r2SCAN+rVV10 predicts that BaMg2As2 (I4/mmm) has a volume of 26 Å³ per atom.

SevenNet-l3i5 (machine-learned potential) gives CdHe2SnF6 (Fm-3m) a lowest optical phonon at the zone centre (negative if imaginary) of -160.6 cm⁻¹.